Simulation summary

When an As2 Ga1 In1(11-20) slab [#156] (thickness t = 10.3 Å) is calculated with PBEsol, the E_surf is 0.48 J/m^2.